Computed values

- HfZr₂N (space group Cmmm): SevenNet-l3i5 (machine-learned potential) volume per atom 18.3 A^3/atom